Simulation summary

Crystal; Symmetry; Method; Result
Tl2CuRhF6; Fm-3m; r2SCAN meta-GGA; "field gradient Vzz (Tl) 0.00 ×10²¹ V/m²; field gradient Vzz (Cu) 0.00 ×10²¹ V/m²; field gradient Vzz (Rh) 0.00 ×10²¹ V/m²; field gradient Vzz (F) 15.5 ×10²¹ V/m²; field gradient's asymmetry (F) 0.00"
Mo2Rh; I4/mmm, No. 139; r2SCAN meta-GGA; "field gradient Vzz (Mo) -3.18 ×10²¹ V/m²; field gradient's asymmetry (Mo) 0.00; quadrupole coupling size (Mo) 1.69 MHz; highest NQR line (Mo) 0.508 MHz; field gradient Vzz (Rh) -0.64 ×10²¹ V/m²; field gradient's asymmetry (Rh) 0.00"
Magnus's green salt (Pt(NH3)2Cl2); -; r²SCAN+rVV10; "field gradient Vzz (N) -2.98 ×10²¹ V/m²; field gradient's asymmetry (N) 0.10; quadrupole coupling size (N) 1.47 MHz; highest NQR line (N) 1.14 MHz; field gradient Vzz (Cl) 19.9 ×10²¹ V/m²; field gradient's asymmetry (Cl) 0.03"
SrNiPdSn2; I-4m2, No. 119; r2SCAN meta-GGA; "field gradient Vzz (Sr) -2.00 ×10²¹ V/m²; field gradient's asymmetry (Sr) 0.00; quadrupole coupling size (Sr) 14.7 MHz; highest NQR line (Sr) 2.45 MHz; field gradient Vzz (Ni) -0.43 ×10²¹ V/m²; field gradient's asymmetry (Ni) 0.00"
SbTeAt; P3m1, No. 156; r²SCAN+rVV10; "field gradient Vzz (At) 42.2 ×10²¹ V/m²; field gradient's asymmetry (At) 0.00"
Zr2Co3Ge4; Cmce, No. 64; r2SCAN meta-GGA; "field gradient Vzz (Zr) -5.68 ×10²¹ V/m²; field gradient's asymmetry (Zr) 0.58; quadrupole coupling size (Zr) 24.2 MHz; highest NQR line (Zr) 6.86 MHz"
Sr2CaInN; P4/mmm, No. 123; r²SCAN+rVV10; "field gradient Vzz (Sr) -16.3 ×10²¹ V/m²; field gradient's asymmetry (Sr) 0.15; quadrupole coupling size (Sr) 120 MHz; highest NQR line (Sr) 19.9 MHz; field gradient Vzz (Ca) -10.4 ×10²¹ V/m²; field gradient's asymmetry (Ca) 0.00"
FeTa2Se4; C2/m, No. 12; r2SCAN meta-GGA; "field gradient Vzz (Fe) 14.3 ×10²¹ V/m²; field gradient's asymmetry (Fe) 0.45; field gradient Vzz (Ta) 5.10 ×10²¹ V/m²; field gradient's asymmetry (Ta) 0.73; quadrupole coupling size (Ta) 391 MHz; highest NQR line (Ta) 79.0 MHz"
InPoI; P2_1/c, No. 14; r²SCAN+rVV10; "field gradient Vzz (I) 46.6 ×10²¹ V/m²; field gradient's asymmetry (I) 0.08; quadrupole coupling size (I) 775 MHz; highest NQR line (I) 232 MHz"
SrAg2TiS4; I222, No. 23; r2SCAN meta-GGA; "field gradient Vzz (Ti) -2.11 ×10²¹ V/m²; field gradient's asymmetry (Ti) 0.82; quadrupole coupling size (Ti) 12.6 MHz; highest NQR line (Ti) 2.50 MHz; field gradient Vzz (S) 4.68 ×10²¹ V/m²; field gradient's asymmetry (S) 0.07"
K2ZnI4; P21; r²SCAN+rVV10; "field gradient Vzz (Zn) 0.58 ×10²¹ V/m²; field gradient's asymmetry (Zn) 0.70; quadrupole coupling size (Zn) 1.71 MHz; highest NQR line (Zn) 0.475 MHz"
Ca2ZnRuO6; C2/m, No. 12; r2SCAN meta-GGA; "field gradient Vzz (Ca) -2.62 ×10²¹ V/m²; field gradient's asymmetry (Ca) 0.46; quadrupole coupling size (Ca) 2.59 MHz; highest NQR line (Ca) 0.542 MHz; field gradient Vzz (Zn) -0.94 ×10²¹ V/m²; field gradient's asymmetry (Zn) 0.62"
Bi2ZnFeO6; P4mm, No. 99; r²SCAN+U; "field gradient Vzz (Bi) -20.1 ×10²¹ V/m²; field gradient's asymmetry (Bi) 0.36; quadrupole coupling size (Bi) 205 MHz; highest NQR line (Bi) 33.8 MHz; field gradient Vzz (Zn) -4.81 ×10²¹ V/m²; field gradient's asymmetry (Zn) 0.00"
La3IrNSe; P2_1/m, No. 11; r²SCAN+rVV10; "field gradient Vzz (N) -1.01 ×10²¹ V/m²; field gradient's asymmetry (N) 0.40; quadrupole coupling size (N) 0.502 MHz; highest NQR line (N) 0.426 MHz; field gradient Vzz (Se) 3.48 ×10²¹ V/m²; field gradient's asymmetry (Se) 0.66"
Mg5Zn4Ga; P4/mmm, No. 123; r2SCAN meta-GGA; "field gradient Vzz (Ga) -1.17 ×10²¹ V/m²; field gradient's asymmetry (Ga) 0.00; quadrupole coupling size (Ga) 4.84 MHz; highest NQR line (Ga) 2.42 MHz"
MgPt3Zn2; P4/mmm, No. 123; r2SCAN meta-GGA; "field gradient Vzz (Mg) -0.77 ×10²¹ V/m²; field gradient's asymmetry (Mg) 0.00; quadrupole coupling size (Mg) 3.71 MHz; highest NQR line (Mg) 1.11 MHz; field gradient Vzz (Zn) -1.99 ×10²¹ V/m²; field gradient's asymmetry (Zn) 0.00"
NaSrBr2Cl; Cmcm, No. 63; r²SCAN+rVV10; "field gradient Vzz (Na) -0.62 ×10²¹ V/m²; field gradient's asymmetry (Na) 0.31; quadrupole coupling size (Na) 1.57 MHz; highest NQR line (Na) 0.796 MHz; field gradient Vzz (Sr) -2.10 ×10²¹ V/m²; field gradient's asymmetry (Sr) 0.34"
Li4BeO3; Cc; r2SCAN meta-GGA; "field gradient Vzz (Be) 1.27 ×10²¹ V/m²; field gradient's asymmetry (Be) 0.19; quadrupole coupling size (Be) 1.62 MHz; highest NQR line (Be) 0.816 MHz"
Ag2BiGeS4; Pmn2_1, No. 31; r²SCAN+rVV10; "field gradient Vzz (Ag) 8.26 ×10²¹ V/m²; field gradient's asymmetry (Ag) 0.43; field gradient Vzz (Bi) -104 ×10²¹ V/m²; field gradient's asymmetry (Bi) 0.30; quadrupole coupling size (Bi) 1064 MHz; highest NQR line (Bi) 176 MHz"
Lu2MgGe2; P4/mbm, No. 127; r2SCAN meta-GGA; "field gradient Vzz (Lu) -6.09 ×10²¹ V/m²; field gradient's asymmetry (Lu) 0.91; quadrupole coupling size (Lu) 514 MHz; highest NQR line (Lu) 100 MHz; field gradient Vzz (Mg) -0.31 ×10²¹ V/m²; field gradient's asymmetry (Mg) 0.00"
BaZn2SnBi; P4/nmm; r²SCAN+rVV10; "field gradient Vzz (Ba) 3.15 ×10²¹ V/m²; field gradient's asymmetry (Ba) 0.00; quadrupole coupling size (Ba) 18.0 MHz; highest NQR line (Ba) 9.00 MHz; field gradient Vzz (Sn) 0.35 ×10²¹ V/m²; field gradient's asymmetry (Sn) 0.00"
MnGeO4; Cmmm, No. 65; r²SCAN+U; "field gradient Vzz (Mn) -1.17 ×10²¹ V/m²; field gradient's asymmetry (Mn) 0.25; quadrupole coupling size (Mn) 9.37 MHz; highest NQR line (Mn) 2.78 MHz; field gradient Vzz (Ge) -3.48 ×10²¹ V/m²; field gradient's asymmetry (Ge) 0.56"
Cu2MnAlTe4; I-42m, No. 121; r²SCAN+rVV10; "field gradient Vzz (Cu) -0.10 ×10²¹ V/m²; field gradient's asymmetry (Cu) 0.00; quadrupole coupling size (Cu) 0.513 MHz; highest NQR line (Cu) 0.256 MHz; field gradient Vzz (Mn) 0.66 ×10²¹ V/m²; field gradient's asymmetry (Mn) 0.00"
SrRuIrB2; I-4m2, No. 119; r2SCAN meta-GGA; "field gradient Vzz (Sr) -10.8 ×10²¹ V/m²; field gradient's asymmetry (Sr) 0.00; quadrupole coupling size (Sr) 79.9 MHz; highest NQR line (Sr) 13.3 MHz; field gradient Vzz (Ru) 13.5 ×10²¹ V/m²; field gradient's asymmetry (Ru) 0.00"